DFT results

LiZn12 (I4/mmm) / r2SCAN meta-GGA / net magnetic moment: 0.00 μB/atom
TiAl3-type Pd₃In (I4/mmm, No. 139) / linear response in r²SCAN / electron-phonon coupling λ in r2SCAN: 0.13
SrNiRh2O6 (P-31m), temperature: 300 / Boltzmann equation in PET-OMat (on a structure that the potential relaxed and DFT didn't) / free path beyond which half of the heat is carried at 300 K by the Boltzmann equation in a learned potential: 6.4 nm
hexagonal Ca₂ZnAl₂Si (P6̄m2, No. 187) / r2SCAN meta-GGA / volume: 22.9 Å³/atom
monoclinic CaAl₂O₄ (P2₁/c, No. 14) / a learned potential, harmonic, on a structure that the potential relaxed and DFT didn't / lowest optical phonon at Γ (negative if imaginary) by a learned potential: 52 cm⁻¹ / highest phonon at Γ without the LO shift by a learned potential: 940 cm⁻¹ / lowest phonon among the waves that double the cell (negative if imaginary) by a learned potential: 2 cm⁻¹ / most imaginary phonon (negative, or 0 if there is none) by a learned potential: 0 cm⁻¹ / top of the phonon spectrum by a learned potential: 981 cm⁻¹ / mean phonon frequency by a learned potential: 444 cm⁻¹
Y3InC (Pm-3m) / r²SCAN+rVV10 / formation energy: -0.70 eV/atom
rhombohedral Li₂ZnMo₂N₄ (R3̄m, No. 166), temperature: 300 / Boltzmann equation in PET-MAD, on a structure that the potential relaxed and DFT didn't / mean lattice thermal conductivity at 300 K by the Boltzmann equation in a learned potential: 21.13 W/(m K) / lattice thermal conductivity in its best direction at 300 K by the Boltzmann equation in a learned potential: 30.46 W/(m K) / lattice thermal conductivity in its worst direction at 300 K by the Boltzmann equation in a learned potential: 2.49 W/(m K) / ratio of the best direction's lattice thermal conductivity to the worst's at 300 K by the Boltzmann equation in a learned potential: 12.25 / mean lattice thermal conductivity with one isotope of each element at 300 K by the Boltzmann equation in a learned potential: 24.87 W/(m K) / mean width of the phonons, as a share of their frequency, at 300 K by the Boltzmann equation in a learned potential: 0.7 %
cubic Y₂PdPt (Fm3̄m, No. 225) / r2SCAN meta-GGA / density: 9.38 g/cm³ / energy above competing phases: 47 meV/atom / cohesive energy: 5.61 eV/atom / states at Fermi level: 0.54 per eV per atom
hexagonal LiPt (P6₃/mmc, No. 194) / phonons alone in PBEsol, at 300 K / mean free path of electrons at 300 K: 25.8 nm
CeSi2 (I41/amd) / GGA-PBEsol / log10 of the Kondo temperature in K: 3.0 / share of the time for which Ce's 4f shell is empty, in the Kondo model: 13 % / mean strength of the 4f shell's mixing over the 3 eV below the Fermi level: 96 meV
LiSrIrH6 (F-43m) / DFT-LDA / volume: 10.2 Å³/atom
monoclinic Zn₂TiO₄ (Cc, No. 9) / at 0 K, r²SCAN / largest clamped Pockels coefficient r: 39.02 pm/V / clamped n³r in the best direction: 460.1 pm/V / largest clamped n³r over the permittivity along the field: 5.11 pm/V
monoclinic LaOBr₃ (P2₁, No. 4) / HSE06 hybrid DFT / theoretical band gap: 2.78 eV
rhombohedral RbBaIrH₆ (R3̄m, No. 166) / HSE06 hybrid DFT / theoretical band gap: 4.36 eV
tetragonal MgAuAs (P4/nmm, No. 129) / r2SCAN meta-GGA / density: 8.55 g/cm³ / energy above competing phases: 186 meV/atom / cohesive energy: 2.97 eV/atom / states at Fermi level: 0.09 per eV per atom
rhombohedral Ca₂MgN (R3̄m, No. 166) / r²SCAN+rVV10, from the optical spectrum / plasma energy of the free electrons: 4.71 eV
monoclinic SmO(OH) (P2₁, No. 4) / HSE06 hybrid DFT (remark: 4f levels left out) / theoretical band gap: 5.48 eV
trigonal HgBr₂ (P3̄m1, No. 164) / r²SCAN+D4 / net magnetic moment: 0.00 μB/atom
tetragonal TlBaI₃ (P4/nmm, No. 129) / HSE06 hybrid DFT / theoretical band gap: 3.28 eV
rhombohedral Sr₂Mg₃Ag (R3̄m, No. 166) / GGA-PBE / formation energy: -0.15 eV/atom
triclinic Sr₄Re₇O₂₈Cl (P1, No. 1) / r2SCAN meta-GGA / theoretical band gap: 3.12 eV
orthorhombic LuTeI (Cmcm, No. 63) / r²SCAN+rVV10 / lowest optical vibration at Γ: 40 cm⁻¹ / highest vibration at Γ, with the longitudinal shift: 178 cm⁻¹
orthorhombic LuGeF₇ (P2₁2₁2₁, No. 19) / r2SCAN meta-GGA / volume: 12.7 Å³/atom
YZn2 (Fd-3m) / GGA-PBEsol / net magnetic moment: 0.00 μB/atom
tetradymite-type Bi2Te2Se (R-3m) / rVV10 / density: 7.25 g/cm³; vs measured: density = 8.08 g/cm³ (kawazulite, calculated from X-ray cell)
rhombohedral In₃AsTe₃ (R3m, No. 160), temperature: 300, bands: hse06, carriers: holes, doping: 19 / strained cells' levels (r²SCAN, without spin-orbit coupling) / holes' deformation potential: 1.9 eV
orthorhombic CePdGe (Pnma, No. 62) / r2SCAN meta-GGA / density: 8.42 g/cm³ / energy above competing phases: 23 meV/atom / cohesive energy: 4.95 eV/atom / states at Fermi level: 1.07 per eV per atom
cubic NaPF₆ (Fm3̄m, No. 225) / r²SCAN+rVV10 / formation energy: -2.98 eV/atom
trigonal Rb₄V₂O₇ (P3̄m1, No. 164) / r2SCAN meta-GGA / density: 3.63 g/cm³ / energy above competing phases: 72 meV/atom / cohesive energy: 4.87 eV/atom
cubic Pt₄Zn₅Ge₃ (P4̄3m, No. 215) / anisotropic Eliashberg theory in r²SCAN / superconducting temperature by anisotropic Eliashberg theory in r2SCAN: 3.3 K
ICl (P21/c) / HSE06+D3 / formation energy: -0.21 eV/atom; vs measured: formation enthalpy = -0.1741 eV/atom
rhombohedral LiAtCl₆ (R3̄, No. 148) / time-dependent LDA / main peak of electron energy loss by TDDFT: 20.7 eV